Simulation summary

CaCrF4 (space group I4/mcm) was studied in r²SCAN+U, where its energy above hull (E_hull) equals 0.0 meV atom⁻¹ and its mass per unit volume equals 3.59 g cm⁻³.
Mobile electrons in AgCuCdSnSe4 (space group I-4) was studied in r²SCAN with spin–orbit coupling (remark: The undoped crystal's own electrons and holes change the coefficient by 10 μV/K or more up to 10¹⁸ per cm³ at 300 K, up to 10¹⁹ at 600 K and up to 10¹⁹ at 900 K, and the second set's often at heavier doping and lower temperature too. Those values hang on the gap, and on giving electrons and holes the same relaxation time. r2SCAN usually makes a gap too narrow. HSE06 gives these bands a gap of 0.56 eV), where its thermopower S with 1e+18 carriers/cm³ at 900 K equals -66 μV/K, its thermopower S with 1e+19 carriers/cm³ at 900 K equals -91 μV/K and its thermopower S with 1e+20 carriers/cm³ at 900 K equals -119 μV/K.